{"compound": "low-density amorphous InGaZnO4 (4.75 g/cm³)", "system": "O atom (neighbours Ga at 1.87 Å (which has 3 O), Zn at 1.93 Å (4 O), In at 2.19 Å (5 O), In at 2.63 Å (4 O); 2.85 Å from the defect) at an O vacancy (charge +1; the missing O was bonded to 2 In and 1 Ga; nearest metals Ga at 1.8 Å, In at 2.1 Å, Zn at 3.3 Å, In at 3.5 Å and In at 3.7 Å)", "method": "HSE06 on r2SCAN geometries", "remark": "not checked against measurements; a learned potential made the glass; this form is never the stable one in HSE06", "¹⁷O Fermi contact term [MHz]": -97.0, "smallest-magnitude principal component of the oxygen-17 hyperfine interaction [MHz]": -79.0, "¹⁷O hyperfine principal value (intermediate in magnitude) [MHz]": -80.0, "largest-magnitude principal value of the ¹⁷O hyperfine tensor [MHz]": -133}